ordered CaMg₁.₅Zn₀.₅ (R-3m) by r2SCAN -> volume-normalised absorption cross-section of a small spherical particle in water over 400–700 nm 35 μm²/μm³, volume-normalised absorption cross-section of a small spherical particle in water over 700–1350 nm 2.6 μm²/μm³
TiPd6Au2 (C2/m) by r2SCAN -> volume-normalised absorption cross-section of a small spherical particle in water over 400–700 nm 12 μm²/μm³, volume-normalised absorption cross-section of a small spherical particle in water over 700–1350 nm 3.2 μm²/μm³
CaAuGa₅ (P4/mmm) by r2SCAN -> volume-normalised absorption cross-section of a small spherical particle in water over 400–700 nm 13 μm²/μm³, volume-normalised absorption cross-section of a small spherical particle in water over 700–1350 nm 3.3 μm²/μm³
YRh₄Al₈ (I4/mmm) by r2SCAN -> volume-normalised absorption cross-section of a small spherical particle in water over 400–700 nm 23 μm²/μm³, volume-normalised absorption cross-section of a small spherical particle in water over 700–1350 nm 4.6 μm²/μm³
NiRh₂Se₂ (Ibam) by r2SCAN -> volume-normalised absorption cross-section of a small spherical particle in water over 400–700 nm 13 μm²/μm³, volume-normalised absorption cross-section of a small spherical particle in water over 700–1350 nm 3.7 μm²/μm³
La₅Ge₃C (P6₃/mcm) by r2SCAN -> volume-normalised absorption cross-section of a small spherical particle in water over 400–700 nm 14 μm²/μm³, volume-normalised absorption cross-section of a small spherical particle in water over 700–1350 nm 5.7 μm²/μm³
YMo2Si2C (P4/mmm) by r2SCAN -> volume-normalised absorption cross-section of a small spherical particle in water over 400–700 nm 14 μm²/μm³, volume-normalised absorption cross-section of a small spherical particle in water over 700–1350 nm 5.1 μm²/μm³
Au₅ZnBi (P4/mmm) by r2SCAN -> volume-normalised absorption cross-section of a small spherical particle in water over 400–700 nm 19 μm²/μm³, volume-normalised absorption cross-section of a small spherical particle in water over 700–1350 nm 2.1 μm²/μm³